Formula & Symmetry & Case & Method & CBM effective mass [m₀] \\
\hline
ordered Cd$_{0.5}$Zn$_{0.5}$SnO$_{2}$ & I4mm, No. 107 & - & PBE+D3(BJ) & 0.49 \\
Hf$_{2}$InLiO$_{6}$ & Pmm2, No. 25 & at 3 GPa & PBEsol & 0.52 \\